First-principles data

We ran rev-vdW-DF2 on SiHCl₃* on Si-terminated TaSi₂(10-12) precovered by N(CH₃)₂* at 3.9 nm⁻² (slab cell with a surface area of 1.53 nm²) and found that its r_max(Cl–Si), adsorbate-internal bonds is 2.05 angstrom and its silicon–hydrogen bond length in the adsorbate is 1.48 angstrom.